Compound; Symmetry; Theory; Modulus of elasticity in shear [GPa]; Young's modulus of elasticity [GPa]
HgInAs2; P-4m2; r2SCAN+rVV10; 13; 37
Ba8Bi3AsSe2; #1; DFT (r2SCAN); 16; 40